Computed values

crystal, space group, theory, remark, energy of mixing from Y7Ni2Te2 and Y7Ni2Se2 in the Imm2 structure [meV/atom]
Y7Ni2TeSe, Imm2, SOGGA, doubtful: it includes the strain energy of another functional's geometry, 0.684